Task: estimate the r2SCAN result for hexagonal BaPtCu in P6₃/mmc, #194.
Answer: volume 24.6 Å³ per atom

Q: What does RPBE give for a (001)-oriented tetragonal TbNiSb₂ surface in P4/nmm, #129?
A: The barrier to splitting adsorbed CO in RPBE is 2.25 eV, the barrier to splitting gaseous CO in RPBE is 1.54 eV, the energy of CO's fragments side by side in RPBE is 0.04 eV, the transition-state energy for splitting CO in RPBE is 1.54 eV and the adsorption energy of whole CO in RPBE is -0.71 eV.

Q: What does r²SCAN+rVV10 give for a (101)-oriented tetragonal LaIrGe₃ surface in I4mm, #107?
A: The surface energy is 1.41 J/m².

Q: What does RPBE give for a (0001)-oriented trigonal YZr₂W₃Re₃ surface in P3̄m1, #164?
A: The adsorption energy of O by RPBE is -2.46 eV.

Q: What does HSE06 give for monoclinic Na₃BS₃ in C2/c, #15?
A: The calculated band gap is 3.61 eV.

Task: estimate the r2SCAN result for hexagonal WO₃ in P6mm, #183.
Answer: net magnetic moment 0.00 μB per atom

Q: What does r²SCAN+rVV10 give for a (103)-oriented defect chalcopyrite HgGa₂S₄ surface in I4̄, #82?
A: The surface energy is 0.69 J/m².

Q: What does r²SCAN+rVV10 give for a (0001)-oriented hexagonal SrCuSi surface in P6₃/mmc, #194?
A: The surface energy is 1.31 J/m².

Q: What does r2SCAN give for Sr2MgBr6 in P21/c?
A: The formation energy is -2.18 eV per atom.

Q: What does evGW0 give for 2H-AuAlO₂ in P6₃/mmc, #194?
A: The calculated band gap is 2.04 eV.

Q: What does r2SCAN give for tetragonal BaHo₃Ir₃ in P4/nmm, #129?
A: The volume is 23.9 Å³ per atom.

Task: estimate the r2SCAN result for hexagonal TbRhPb in P6̄2m, #189.
Answer: formation energy -0.77 eV per atom